Calculations on trirutile Bi2MgO6 with GLLB-SC yield a calculated offset of the lowest direct bandgap above the fundamental bandgap with the GLLB-SC functional of 0.00 eV.